First-principles data

ωB97X-D3(BJ) gives the protonolysis reaction IrCl3(g) + HI(g) → IrCl2I(g) + HCl(g) a ΔS_rxn at 298 K and 1 bar of -3.9 J/(mol K) and a reaction zero-point energy change ΔE_ZPE of 2.3 kJ/mol.
ωB97X-D3(BJ) gives the gas-phase ligand exchange Ni(CH2CHCH2)Cp + Al(CH3)2Cl → NiCpCl + Al(CH2CHCH2)(CH3)2 a ΔS_rxn at 298 K and 1 bar of 16.2 J/(mol K) and a reaction zero-point energy change ΔE_ZPE of -2.7 kJ/mol.
ωB97X-D3(BJ) predicts that the protonolysis reaction WCl5(g) + HI(g) → WCl4I(g) + HCl(g) has a ΔS_rxn at 298 K and 1 bar of 3.4 J/(mol K) and a reaction zero-point energy change ΔE_ZPE of 2.2 kJ/mol.
ωB97X-D3(BJ) predicts that the silyl-transfer reaction InCl3 + Si2H6 → In(SiH3)Cl2 + SiH3Cl in the gas phase has a ΔS_rxn at 298 K and 1 bar of 15.9 J/(mol K) and a reaction zero-point energy change ΔE_ZPE of 2.1 kJ/mol.
ωB97X-D3(BJ) gives the bimolecular gas-phase exchange MoO2I2 + Si2H6 → MoH(O)2I + SiH3SiH2I a ΔS_rxn at 298 K and 1 bar of 25.9 J/(mol K) and a reaction zero-point energy change ΔE_ZPE of -0.2 kJ/mol.
ωB97X-D3(BJ) gives the bimolecular gas-phase abstraction step CH3 + WOF4 → CH3F + WOF3 a ΔS_rxn at 298 K and 1 bar of 37.0 J/(mol K) and a reaction zero-point energy change ΔE_ZPE of 15.7 kJ/mol.
ωB97X-D3(BJ) predicts that the gas-phase abstraction TaI5 + SiH3 → TaI4 + SiH3I has a ΔS_rxn at 298 K and 1 bar of 21.2 J/(mol K) and a reaction zero-point energy change ΔE_ZPE of 9.0 kJ/mol.
ωB97X-D3(BJ) predicts that the protonolysis reaction Al(CH3)2Cl(g) + H2O2(g) → Al(CH3)2(OOH)(g) + HCl(g) has a ΔS_rxn at 298 K and 1 bar of -24.6 J/(mol K) and a reaction zero-point energy change ΔE_ZPE of -8.9 kJ/mol.